1T-cobalt diselenide, two-dimensional (2D) nanosheet, 1 ML
functional: DFT-r2SCAN
remark: doubtful: it includes the strain energy of another functional's geometry
formation energy: -0.24 eV per atom

α-arsenic telluride (C2/m)
functional: DFT-HSE06
computed widest gap near the Fermi level: 0.820 eV
computed gap between filled and empty levels: 0.820 eV
experiment: band gap = 1.0 eV (298 K)

Al₅CuPtSr (Imm2)
functional: SevenNet-0 (machine-learned potential)
shear modulus (Hill average): 23.14 GPa
Young's modulus (Hill average): 63.45 GPa
Poisson's ratio (Hill average): 0.371
longitudinal speed of sound in a polycrystal: 4.567 km/s
transverse speed of sound in a polycrystal: 2.068 km/s
elastic Debye temperature: 262.7 K

MoUC₂(0 0 1) (Pnma), 5.5 Å thin film
functional: r2SCAN+SOC
remark: doubtful: it includes the strain energy of another functional's geometry
surface energy: 3.12 J/m²